DFT results

formula  symmetry  functional  result
C12H9Br2NO2S  P-1  r2SCAN+rVV10  electrons per atom (filled shells, N 2p) 3.8; band centre from the valence band top (filled shells, N 2p) -5.59 eV; electrons per atom (filled shells, S 3p) 1.5; band centre from the valence band top (filled shells, S 3p) -7.70 eV; electrons per atom (filled shells, Br 4p) 5.0; band centre from the valence band top (filled shells, Br 4p) -2.40 eV
Sr<sub>4</sub>Al<sub>5</sub>  P6<sub>3</sub>/mmc  r2SCAN  electrons per atom (filled shells, Al 3p) 2.7; band centre from the Fermi level (filled shells, Al 3p) -2.30 eV
LaZnIn4  P21/m  r2SCAN  electrons per atom (filled shells, In 5s) 1.2; band centre from the Fermi level (filled shells, In 5s) -5.45 eV; electrons per atom (filled shells, In 5p) 2.1; band centre from the Fermi level (filled shells, In 5p) -3.27 eV
Cu<sub>2</sub>HgI<sub>3</sub>Br  Cm  r2SCAN+rVV10  electrons per atom (filled shells, Cu 3d) 9.9; band centre from the valence band top (filled shells, Cu 3d) -1.29 eV; electrons per atom (filled shells, Hg 5d) 10; band centre from the valence band top (filled shells, Hg 5d) -7.25 eV; electrons per atom (filled shells, I 5p) 5.4; band centre from the valence band top (filled shells, I 5p) -3.19 eV
W<sub>5</sub>RuIr<sub>4</sub>  P4/mmm  r2SCAN  electrons per atom (filled shells, W 5d) 4.9; band centre from the Fermi level (filled shells, W 5d) -3.19 eV; electrons per atom (filled shells, Ru 4d) 7.2; band centre from the Fermi level (filled shells, Ru 4d) -2.75 eV; electrons per atom (filled shells, Ir 5d) 7.8; band centre from the Fermi level (filled shells, Ir 5d) -3.72 eV
Zr3Rh2CuAl3  P-62m  r2SCAN  electrons per atom (filled shells, Al 3p) 2.4; band centre from the Fermi level (filled shells, Al 3p) -2.97 eV
La<sub>3</sub>PdIn<sub>12</sub>  P4/mmm  r2SCAN  electrons per atom (filled shells, In 5s) 1.1; band centre from the Fermi level (filled shells, In 5s) -5.15 eV; electrons per atom (filled shells, In 5p) 1.8; band centre from the Fermi level (filled shells, In 5p) -2.87 eV
SrPt<sub>2</sub>InSn  P2<sub>1</sub>/m  r2SCAN  electrons per atom (filled shells, Pt 5d) 9.2; band centre from the Fermi level (filled shells, Pt 5d) -3.29 eV; electrons per atom (filled shells, In 5s) 1.3; band centre from the Fermi level (filled shells, In 5s) -5.70 eV; electrons per atom (filled shells, In 5p) 2.2; band centre from the Fermi level (filled shells, In 5p) -3.04 eV